DFT results

According to hybrid DFT (HSE06), BeInAl2SiN5 (Cc) has a calculated least direct gap of 4.54 eV, a density of 4.43 g/cm³ and an energy above competing phases of 89 meV/atom.
At the r2SCAN+U level, ZnCo3MnFe6GeO16 (Cm) shows a shear modulus of 69 GPa and a Young's modulus of 183 GPa.
At the DFT (r2SCAN) level, FeBe4Al (F-43m) shows a density of 3.63 g/cm³, a cohesive energy of 4.10 eV/atom and a states at Fermi level of 0.258 per eV per atom.
According to r2SCAN+U, FeTiO3F (Pc) has an energy of formation of -2.69 eV/atom.
At the hybrid DFT (HSE06) level, Ba4SnC3 (P21/m) shows a calculated band gap of 0.14 eV.
At the DFT (r2SCAN) level, NbV2S(131) surface (Cmcm) shows a work function of 3.92 eV.
According to DFT (r2SCAN), GaTaO4 (I41/a) has a bulk modulus of 251 GPa.
At the optB86b-vdW level, CuTe2F (P21/c) shows a volume of 24.1 Å³/atom.